DFT results

1. unpassivated silicon (100) in the p(2×2) tilted-dimer structure, surface Si atom (bonded to 3 Si, and to As of the adsorbate; 0.2 Å below the adsorbate-free surface's top heavy atom) beside reacted AsH3 (split into AsH2 (on Si) and H (on Si)), adsorbate coverage of 0.85 per nm²: r2SCAN+rVV10 (remark: other products may be lower) length of the shortest silicon–silicon bond 2.35 Å, longest Si-Si bond distance 2.45 Å, Si–As bond length to the adsorbate 2.38 Å